DFT results

HCHO* → HCO* + H* on the Al-terminated θ-CuAl2(001) surface by r2SCAN+rVV10//rev-vdW-DF2 (remark: not checked against measurements) => reaction energy for separately adsorbed reactants and products 0.86 eV